Q: What does HSE06 give for the (10-10) surface plane of hexagonal Mg₃Ru₂PtSn₃ (P-62m, no. 189) (12.9 Å thick)?
A: The vacuum work function is 4.1 eV.

Q: What does r2SCAN+rVV10 give for the (110) surface plane of tetragonal Pd₄NiIn₅ (P4/mmm, no. 123) (4.5 Å thick)?
A: The vacuum work function is 4.6 eV.

Q: What does optB88-vdW give for a film, in (11-20) orientation, of TiMoC (thickness ≈ 8 Å)?
A: The vacuum work function is 3.4 eV.

Q: What does vdW-DF3-opt2 give for the (001) surface plane of orthorhombic Ti₂NbSn (Cmcm, no. 63) (9.4 Å thick)?
A: The vacuum work function is 4.5 eV.

Q: What does EV93 give for the (100) surface of WMoC2 (Imm2) (7.2 Å film)?
A: The vacuum work function is 3.9 eV.

Task: estimate the r2SCAN+SOC result for the (110) surface of Ta2Pd3 (I4/mmm) (7.9 Å film).
Answer: vacuum work function 4.4 eV

Q: What does PBEsol give for the (001) surface plane of tetragonal Fe₄Zn₃ (I4/mmm, no. 139) (10.0 Å thick)?
A: The vacuum work function is 4.0 eV.

Task: estimate the HSE06 result for a (010) film of CaPtGa2 (about 10 Å thick).
Answer: vacuum work function 2.8 eV